Calculated properties

At the optB88-vdW//rev-vdW-DF2 level, cleavage of hydrogen from surface-bound CHNH2, with CNH2 and H both staying adsorbed, on Mo5Si3(110) terminated by silicon (remark: the same calculation in rev-vdW-DF2 missed its lab check) shows a barrier height from the adsorbed reactant to the transition state of 0.64 eV.